| compound | symmetry | system | method | calculated electronic band gap [eV] |
|---|---|---|---|---|
| BiSbSe3 | Pnma | - | r²SCAN0 | 1.94 |
| ordered CoGa0.5Al0.5 | P4/mmm, no. 123 | +1.6% (100) biaxial strain | WC | 0.00 |
| Pd3Rb2Se4 | Fddd, no. 70 | - | HSE06@PBE | 1.62 |
| Bi3Sb5 | R3m | - | hybrid DFT (HSE06) | 0.00 |
| triclinic CaGe2O5 | - | - | DFT-PBE | 2.43 |
| Pb3SnTi2O9 | P4/mmm | - | DFT-PBE | 1.78 |
| Rb3HI2 | P4/mmm, no. 123 | - | GW (G0W0@PBE) | 5.26 |
| GeSb2STe3 | - | free-standing 2D crystal, ΔL/L0 = +3% along the in-plane direction orthogonal to a shortest lattice vector, other dimensions clamped | DFT-PBE | 0.32 |